Calculated properties

[transition-state theory on optB88-vdW//r²SCAN+rVV10] bare TiN(100), reaction [C4H10O3P]* + Ru(PhEt)(Et-chd) → [C4H10O3P]Ru(PhEt)* + Et-chd (Ru(PhEt)(Et-chd) = (1-ethyl-1,4-cyclohexadiene)(ethylbenzene)ruthenium) at a full inhibitor layer of butylphosphonic acid (bound by BuPO3H2 → PC4H10O3* + ½ H2; 5.6 per nm²), less one molecule per cell,, 1.78 nm² cell, gas at 10 Pa (remark: not checked against measurements; from a constrained structure, not a true saddle; its electronic state is in doubt; with estimated vibrations): Arrhenius activation energy at 250 °C, relative to the adsorbed state = 5.67 eV, log10 k_fwd (k_fwd in s⁻¹, adsorbed reactant) at 250 °C = -40.7